First-principles data

compound	system	method	remark	volume per cation site (at the transition state) [Å³]	theoretical band gap (at the transition state) [eV]
Y-doped polar orthorhombic ZrO2 (Pca2₁) with Y on 6.25% of cation sites, compensating vacancies on 1.56% of O sites, and the dopants filling adjacent cation planes normal to b in turn	Zr30Y2O63 cell, zero applied stress, homogeneous P reversal with polar → spacer and spacer → polar layer transformation	r²SCAN+rVV10	-	34.27	4.1
polar Pca2₁ HfO2 containing Cd on 9.38% of cation sites together with compensating O-site vacancies on 4.69% of O sites	zero external stress, single Hf29Cd3O61 SQS cell, lowest-lying free (unconstrained) switching path found, 32-f.u. cell	r²SCAN+rVV10	the saddle is unconfirmed	33.35	3.6